| formula | space group | case | theory | remark | result |
|---|---|---|---|---|---|
| excess Mo atom in non-crystalline Ru50Ta50 | - | initially placed in the largest voids and relaxed, averaged over sites | r2SCAN meta-GGA | this method missed its lab check; a learned potential made the glass; single hops understate the barrier to diffusion | energy barrier of the most facile single hop 1.62 eV |
| gas-phase reaction Si(CH3)3(OCH3) + Si(OH)(NH2)3 → Si(CH3)3(OSi(NH2)3) + CH3OH | - | second reactant: a molecular model of a silanol on nitride; surface modeled: silicon nitride | ωB97M-V//ωB97X-D3(BJ) | not checked against measurements | enthalpy barrier at 298 K with respect to the free reactants on the singlet potential energy surface 104.0 kJ/mol |
| fluorinated alpha-Al2O3(0001), 15.3 F/nm² | - | reaction Al* + 3 F* + 3 SiBr4(g) → Al vacancy + AlBr3(g) + 3 SiFBr3(g) at a top Al atom (originally bonded to 3 O and 3 F), 1.37 nm² slab cell | r2SCAN+rVV10 | this method missed its lab check on which materials etch | overall reaction energy per removed atom 3.88 eV |
| polar orthorhombic HfO2 with Ti substituting for 18.8% of the cations | - | no applied stress, Hf26Ti6O64 quasirandom supercell (one configuration), homogeneous reversal via polar-spacer layer interchange | r2SCAN meta-GGA | the same calculation in r2SCAN+rVV10 missed its lab check; real films switch at far lower fields | forward intrinsic coercive field (maximum-slope estimate from the switching path) 14.1 MV/cm; theoretical intrinsic coercivity from the steepest slope of the polarization-reversal path, backward 16.0 MV/cm |
| amorphous In-Zn mixed oxide with a molar In-to-Zn ratio of 1:1 | - | O atom (bonded to 4 In; 3.87 Å from the defect) at an O vacancy (charge 0; the missing O was bonded to 3 In; nearest metals In at 1.8 Å, In at 1.9 Å, In at 2.7 Å, Zn at 3.0 Å and Zn at 3.3 Å) | LAK on r2SCAN geometries | such values missed their lab check; a learned potential made the glass | ¹⁷O C_Q 1.20 MHz |
| w-aluminum nitride | - | point defect Si_{N}, charge +2, spin 3/2, about C3v symmetry, nucleus: N with 4 Al at 1.86 to 1.91 Å, 2.94 Å from the atom with the most spin, mean of 3 alike | PBEsol on HSE06 geometries | - | ¹⁴N Fermi contact hyperfine constant 4.96 MHz; dipolar hyperfine coupling T of ¹⁴N (A∥ = A_iso + 2T) 1.81 MHz; C_Q(¹⁴N) -0.29 MHz; net spin within the atom's Voronoi cell 0.108 electrons |
| K2Cu5Te5 (potassium copper telluride) | Cmcm, #63 | r2SCAN-optimized geometry with lattice parameters a < b < c | LAK | without dispersion, so weakly bound layers or chains may lie too far apart | Sharvin conductance per unit area through the (001) plane 0.0537 ×10¹⁵ S/m²; Sharvin conductance per unit area through the (100) plane 0.275 ×10¹⁵ S/m²; Sharvin conductance per unit area through the (010) plane 0.0163 ×10¹⁵ S/m²; Sharvin conductance per unit area through the (110) plane 0.267 ×10¹⁵ S/m²; Sharvin conductance per unit area through the (101) plane 0.270 ×10¹⁵ S/m²; Sharvin conductance per unit area through the (011) plane 0.0379 ×10¹⁵ S/m² |
| adsorbed PF2 on the Si-terminated (011) facet of IrSi (axes chosen so that b < a < c) | - | - | rev-vdW-DF2 | this method missed its lab check | formation energy referenced to gas-phase HF, PH3 and H2 -2.25 eV |
| aqueous-phase OH⁻-induced scission of the silicon–oxygen bond in SiF3-OPO(OH)2 (a cluster representing phosphorus-doped silica glass) | - | 1 M etchant, 3 more waters treated explicitly, associative channel | PBE0-D3(BJ)/SMD//B3LYP-D4 | this method missed its lab check | reactant-complex free energy at 25 °C, referenced to the free reactants -91.3 kJ/mol; activation free energy ΔG‡ from the isolated reactants to TS1 at 25 °C (H transfer with formation of the Si-O bond) -81.4 kJ/mol; ΔG of the adduct intermediate with respect to the separate reactants at 25 °C -129.7 kJ/mol; Gibbs free energy of TS2 (Si–O bond cleavage) relative to the separated reactants at 25 °C -103.9 kJ/mol; Gibbs free energy change from the separated reactants to the product complex at 25 °C -128.7 kJ/mol |
| HfO2(-111) (monoclinic, hydroxylated, 2.3 terminal OH nm⁻² + 2.3 bridging OH nm⁻²) | - | O atom (in C9H24HfN3O3; bonded to 2 O, and to Hf of the surface) of the adsorbed product of the step O-Hf(NEtMe)3* + O3 → O-Hf(NEtMe)2(NMeCHMe-OOOH)* (earlier: Hf(NEtMe)4 binds at O-H and loses NEtMe as HNEtMe), adsorbed at an areal density of 0.76/nm² | r2SCAN ΔSCF on r2SCAN+rVV10 geometries | not checked against measurements; the product may have lower forms; less sure, as electrons probably drifted into a level that the hole pulls down | core-level O 1s binding-energy shift (relative to O bonded to 2 O in gaseous O3) -6.89 eV; final-state (screening) part of the O 1s shift (relative to O bonded to 2 O in gaseous O3) -3.34 eV |
| gas-phase dissociation In(OiPr)⁻ → In⁻ + OiPr | - | - | ωB97M-V//ωB97X-D3(BJ) | not checked against measurements; an atom's spin-orbit lowering may be too small | dissociation energy at 0 K 3.38 eV |
| amorphous Ga-Zn mixed oxide with a molar Ga-to-Zn ratio of 1:1 | - | O atom (bonded to 2 Ga and 1 Zn at 1.85 to 2.03 Å), sample 1, generated by quenching, no defect introduced | LAK on r2SCAN geometries | such values missed their lab check; a learned potential made the glass | ¹⁷O C_Q 6.31 MHz |